Computed values

| formula | symmetry | method | result |
|---|---|---|---|
| rhombohedral VWReB₆ | R3̄m | r2SCAN+rVV10, with independent particles | k (film, λ = 248 nm) 2.12; refractive index n of the film at 248 nm 2.78 |
| LiSc2Au | F-43m | r2SCAN | magnetic moment 0.00 Bohr magnetons per atom |